Calculated properties

Formula & Symmetry & System & Method & Remark & Engineering tensile strain at peak stress [%] \\
\hline
BeSe & F-43m & in tension along [100], other stresses relaxed & DFT (PBEsol) & not checked against measurements; in r2SCAN an instability sets in before the peak & 47.5 \\
nickel & Fm-3m, no. 225 & in tension along [211], other stresses relaxed & DFT (PBEsol) & not checked against measurements; in PBEsol an instability sets in before the peak & 20 \\